Calculated properties

Mn3Ga(10-10) surface (space group P63/mmc, #194), slab thickness = 8.8 Å | DFT-PBEsol (remark: not the ground state; doubtful) | density of states within about 0.2 eV of the Fermi energy: 1.108 states/eV per atom | spin polarisation in the vicinity of the Fermi level: -1.08 % | maximum local spin moment: 2.508 μB
SrNi2Ge (space group P63/mmc), neutral Sr vacancy, 32-atom cell | DFT-r2SCAN | density of states within about 0.4 eV of the Fermi energy: 0.584 states/eV per atom
HfZr2NbTe8 (space group P-1, #2), neutral Te_Zr defect, 24-atom cell, μ_i = μ_i(pure element) | r2SCAN+D3(BJ) | E_form: 4.17 eV
BaLa2SnO6 (space group P21/c), (001) surface, 13.1 Å film | DFT-r2SCAN | surface energy γ: 1.27 J/m2
WSSe (space group Pnma), neutral S vacancy, 24-atom cell, from the pure elements | PET-MAD-S 1.6+D3(BJ) (machine-learned potential) | E_form: 3.92 eV
MnP-type NiGe(010) surface, slab thickness = 3.4 Å | DFT-PBEsol | E_vac − E_F: 4.86 eV
CuAl11(100) surface (space group C2/m, #12), slab thickness = 21.7 Å | DFT-PBEsol | E_vac − E_F: 4.10 eV
YPt2Ga (space group P63/mmc), (10-10) surface, 11.3 Å film | DFT-HSE06 | calculated electronic band gap: 0.00 eV
Co (space group Fm-3m, #225), Hf_Co defect, 1 out of 27 | r2SCAN+rVV10 | substitution energy: 0.44 eV
Ti2C (space group P-3m1), neutral Ti interstitial, 27-atom cell | rMS-RPBEl | density of states within about 0.4 eV of the Fermi energy: 0.844 states/eV per atom
α-PbO2-type GeO2, Bi_Ge defect, 1 out of 8 | WC (remark: doubtful) | M_tot per cell: 0.265 μB | maximum local spin moment: 0.058 μB
MgCd4Se2Te3(010) surface (space group Cm, #8), slab thickness = 8.9 Å | HISS | ionisation energy: 6.37 eV